{"compound": "hafnon (hafnium silicate)", "system": "P-Ti pair (P_{Si}–Ti_{Hf}), charge -1, Cs symmetry", "method": "r2SCAN", "mean distance from P to 4 O neighbours (for the defect's P) [Å]": 1.537, "net spin moment [μB]": 2}
{"compound": "beta-silicon nitride", "system": "Ag substitutional on Si, charge +1, spin 2, about Cs symmetry, nucleus: Si with 4 N at 1.71 to 1.76 Å, 1.76 Å from the atom with the most spin, the lower in axial coupling's size of 2 such", "method": "DD-PBE0 on HSE06 geometries", "remark": "the ground state is unsure", "net spin on the atom (in its Voronoi cell) [electrons]": 0.004}
{"compound": "cleavage of the Zr–O bond by aqueous H2PO4⁻ in the Zr(OH)3-OZr(OH)3 cluster model of ZrO2", "system": "3 further explicit waters, etchant at 1 mol/L, a path on which the metal first binds the new group", "method": "ωB97M-V/C-PCM//B3LYP-D4", "remark": "this method missed its lab check; the metal has fewer neighbors than in many solids, so may react far more easily than its film; the metal may hold too few waters; ωB97M-V's barriers on metals are below measured ones; forms with a further bridge, which can be much lower, were left out", "Gibbs energy barrier at 25 °C (largest rise from the reactants or any minimum reached first) [kJ/mol]": 54.4, "log10 of the Eyring rate per bond in s⁻¹ (25 °C, 1 mol/L of etchant)": 3.3}
{"compound": "C-on-O substitutional defect near the amorphous HfO2/amorphous InGaZn4O7 heterointerface", "system": "3.7 Å into the amorphous InGaZn4O7 from interface 1", "method": "TASK", "remark": "one site in one model; one charge is only metastable; includes a wider rearrangement of the stack; an unsure charge correction; the same calculation in HSE06 missed its lab check", "transition level above valence band of amorphous InGaZn4O7 (+5/+4) [eV]": -2.64}
{"compound": "amorphous In-Zn oxide (In:Zn = 1:2)", "system": "O atom (bonded to 2 In and 2 Zn; 2.69 Å from the defect) at interstitial H (charge -1; as a hydroxyl; nearest metals Zn at 2.2 Å, In at 2.5 Å, Zn at 2.5 Å, Zn at 2.6 Å and Zn at 2.7 Å)", "method": "LAK on r²SCAN geometries", "remark": "such values missed their lab check; a learned potential made the glass; it may ionize in a larger cell; metals trap two of the electrons, and in HSE06 such forms are almost never as stable as charge +1; includes a lasting rearrangement of the glass", "quadrupole coupling C_Q of ¹⁷O [MHz]": 2.20}
{"compound": "Ni at the coincidence interface of Rh(111) with bcc Ta(110)", "system": "one solute atom per 0.75 nm², matched at 6:5 surface cells, rotated by 19.5°, Ta strained by -0.4% and -2.4%", "method": "r2SCAN", "remark": "not checked against measurements; an idealized interface, with no sites tried inside the Ta; the host has moments that may be an artifact; the conductor would break within itself first", "free-surface segregation energy from a substitutional site in bulk Rh (negative if bound) (solute on the Rh fracture surface) [eV]": -0.20}
{"compound": "molybdenum disilicide", "space_group": "No. 139", "system": "Be substitutional on Si, rich limits set by the pure elements or spontaneous vacancies, ignoring other compounds", "method": "PBEsol on r²SCAN geometries", "remark": "not checked against measurements; may not be converged with the cell's size", "solution energy (Mo-rich, Be from bulk Be) [eV]": -0.24, "solution energy (Si-rich, Be from bulk Be) [eV]": 0.66}
{"compound": "bare GaN(10-10)", "system": "etch step (*N)2(*NH)GaF → the surface without it + GaF(g) (GaF leaving; once the site has reacted with 1 HF), 0.99 nm² cell", "method": "HSE06-D3(BJ)//r²SCAN+rVV10", "remark": "it's only for a move to another site; the saddle may be that of another motion", "calculated gap of the thin slab with its surface states (at the transition state) [eV]": 2.52}
{"compound": "ordered In0.5Al0.5P", "space_group": "No. 115", "system": "Ca substitutional on In, with the pure elements as reservoirs", "method": "rev-vdW-DF2 with HSE06 band edges", "remark": "not checked against measurements", "formation energy with Fermi level in mid gap [eV]": -0.46, "most stable charge with Fermi level in mid gap [e]": -1}
{"compound": "bare AlN(10-10) surface", "system": "ordered monolayer of the alcohol C4H10O (R-OH → RO* + H*, R = butyl, H* on a surface anion), 2.59 molecules per nm², 2 per cell", "method": "BEEF-vdW on rev-vdW-DF2 geometries", "remark": "this kind of calculation missed its lab check; such changes were mostly too negative", "change in work function on coating (the step in the vacuum level, with no band bending) [eV]": -1.04}
{"compound": "N2* -> 2 N* on Al-terminated Ni2Al3(10-11)", "method": "RPBE//rev-vdW-DF2", "remark": "not checked against measurements", "reaction energy (each species adsorbed separately) [eV]": -2.92}
{"compound": "C54 TiSi2 (113) twin boundary with Mo substituting for Si", "system": "1.4 solute atoms per nm², with a the shortest axis and c the longest", "method": "r2SCAN", "shortest Mo-Si distance [Å]": 2.62, "shortest Mo-Ti distance [Å]": 2.65, "Bader charge of the Mo solute [e]": 0.09, "expansion normal to the boundary, relative to the clean one [Å]": 0.06}
{"compound": "hydroxylated monoclinic HfO2(-111), with 2.3 terminal OH and 2.3 bridging OH per nm²", "system": "surface Hf atom (bonded to 6 O, and to N of the adsorbate; 1.6 Å below the adsorbate-free surface's top heavy atom) beside the adsorbed product of the step O-Ta(NMe2)4* + H2O → O-Ta(NMe2)3(OH)* + HNMe2 (earlier: Ta(NMe2)5 binds at O-H and loses NMe2 as HNMe2), coverage 0.76 per nm²", "method": "HSE06 ΔSCF on r²SCAN+rVV10 geometries", "remark": "its lab check passed, but had no case like this; its calibration, in a metal, may not carry over; the product may have lower forms; less sure for a transition metal in a compound", "core-level Hf 4f7/2 binding energy (from the vacuum level of the adsorbate-free surface, calibrated to one measured line) [eV]": 21.22}
{"compound": "magnesium oxide", "system": "Cu substitutional on Mg, charge -1, atom: Mg with 6 O at 2.00 to 2.11 Å, 4.2 Å from the defect", "method": "HSE06 ΔSCF on r²SCAN geometries", "remark": "such values missed their lab check, which had only other elements; the frozen core may make Mg's shifts 10 to 20% too large", "core-level Mg 2p binding-energy shift (relative to the perfect crystal) [eV]": -0.56}
{"compound": "α-cristobalite SiO2(101) slab bearing 4.9 single silanols (≡Si-OH) per square nanometer of surface", "system": "band of the rock of CH3 bonded to N (mixed with the antisymmetric N-C stretch of CH3 bonded to N; the 2nd highest in wavenumber of 3 such; 8 modes per cell) at the reacting site after the step Zn-O-H* + Hf(NMe2)4 → Zn-O-Hf(NMe2)3* + HNMe2 (earlier: ZnMe2 binds at O-H and loses Me as CH4, then H2O replaces the grafted group's Me with OH, releasing CH4), 1.6 nm² cell", "method": "rev-vdW-DF2", "remark": "such values missed their lab check in r2SCAN+rVV10; the product may have lower forms", "harmonic wavenumber (intensity-weighted mean) [cm-1]": 1089}
{"compound": "gaseous BH2(OiPr)", "system": "name: isopropoxyborane", "method": "binary-encounter-Bethe (BEB) theory on G0W0 levels//ωB97X-D3(BJ)", "remark": "not checked against measurements", "electron energy at the peak of the ionization cross section [eV]": 78}
{"compound": "amorphous InGaO_x (In/Ga = 1/1)", "system": "O atom (bonded to 3 In; 2.88 Å from the defect) at an O vacancy holding one H (charge -1; as H on metal; the missing O was bonded to 2 In and 2 Ga; nearest metals Ga at 2.3 Å, In at 2.3 Å, Ga at 2.5 Å, In at 2.7 Å and Ga at 2.8 Å)", "method": "r2SCAN", "remark": "such values missed their lab check; a learned potential made the glass; it may ionize in a larger cell; metals trap two of the electrons, and in HSE06 such forms are almost never as stable as charge +1", "quadrupole coupling C_Q of ¹⁷O [MHz]": 4.85, "field-gradient asymmetry η": 0.22}
{"compound": "the fourth transition state in the aqueous cleavage of the Ti-O bond of Ti(OH)3-OTi(OH)3 (a cluster model of TiO2) by HO2⁻ (keeping its O-O bond)", "system": "3 further explicit waters, etchant at 1 mol/L, a path on which the metal first binds the new group; at this point: Ti-O breaks", "method": "B3LYP-D4/C-PCM", "Ti-O distance (bond to the leaving group) [Å]": 2.769, "magnitude of the imaginary frequency [cm-1]": 76}
{"compound": "amorphous InGaZnO_x (In/Ga/Zn molar ratio 10/1/1)", "system": "O atom (bonded to 4 In; 3.34 Å from the defect) at an O vacancy holding one H (charge -1; as H on metal; the missing O was bonded to 3 In and 1 Zn; nearest metals In at 2.1 Å, In at 2.1 Å, Zn at 2.2 Å, In at 2.6 Å and Zn at 3.7 Å)", "method": "r2SCAN", "remark": "not checked against measurements; a learned potential made the glass; it may ionize in a larger cell; metals trap two of the electrons, and in HSE06 such forms are almost never as stable as charge +1; without the cell's charged background, about 0.2 eV higher per unit of positive charge; with the core hole its sign may differ", "initial-state O 1s binding-energy shift (relative to its element's mean in the defect-free film) [eV]": 0.11, "initial-state O 1s binding-energy shift (relative to the same atom without the defect) [eV]": -0.15}
{"compound": "surface step MoOF4* + B* → MoOF3* + BF* on an Mo(110) slab carrying 23.2 preadsorbed B atoms per nm²", "system": "1.12 nm² cell", "method": "harmonic transition-state theory on optB88-vdW//rev-vdW-DF2", "remark": "the same calculation in rev-vdW-DF2 missed its lab check on clean surfaces' barriers; the barrier may be too high, as the path starts above the reactants' lowest state; the barrier may be too low, as DFT didn't follow the whole path; DFT didn't follow the whole path; may be too fast, as any rise to the separated fragments isn't counted", "log10 of the forward rate constant in s⁻¹ (200 °C, per site at unit coverages)": 4.5, "log10 of the forward rate constant in s⁻¹ (300 °C, per site at unit coverages)": 6.0, "log10 of the forward rate constant in s⁻¹ (400 °C, per site at unit coverages)": 7.0}
{"compound": "amorphous La2O3", "system": "one He atom, at one cell's lowest site, centred 2.62 Å from the nearest atom of the undisturbed glass, closest contact He to O 2.68 Å", "method": "PBE0-D3(BJ) on r²SCAN+rVV10 geometries", "remark": "not checked against measurements; a learned potential made the glass", "solution energy (from the free gas, negative if bound) [eV]": 0.16}
{"compound": "ordered Hf0.5Zr0.5O2", "space_group": "No. 7", "system": "Ga-Y pair (Ga_{Hf}–Y_{Zr}), polar orthorhombic phase, Hf and Zr in alternate (001) planes, charge -1, spin 1/2, about C1 symmetry, nucleus: Ga with 6 O at 1.98 to 2.06 Å, part of the defect, 2.0 Å from the atom with the most spin", "method": "r²SCAN on HSE06 geometries", "remark": "this charge is never the stable one; the isotropic part lacks core polarization; in a test radical the isotropic part was over 25% off the all-electron value", "isotropic ⁶⁹Ga hyperfine coupling a [MHz]": -81.5, "axial ⁶⁹Ga hyperfine coupling b (A∥ = a + 2b) [MHz]": 0.85}
{"compound": "hafnium diffusion along the coincidence-site-lattice interface between iridium (111) and titanium-terminated TiN(111)", "system": "matched at 16:13 surface cells, rotated by 13.9°, TiN strained by 0.8% and 0.8%", "method": "r2SCAN", "remark": "this method missed its lab check; an idealized interface; metastable, as the host can rebuild around the defect", "segregation energy from its most stable site in bulk Ir (negative if bound) [eV]": 0.05}
{"compound": "monolayer puckered SnS (free-standing) containing Al_Sn", "method": "rev-vdW-DF2", "remark": "such values missed their lab check", "transition level above valence band (+1/0) [eV]": 1.16, "transition level below conduction band (+1/0) [eV]": 0.34, "transition level relative to the vacuum level (+1/0) [eV]": -3.63, "transition level above valence band (0/-1) [eV]": 1.25, "transition level below conduction band (0/-1) [eV]": 0.25, "transition level relative to the vacuum level (0/-1) [eV]": -3.54}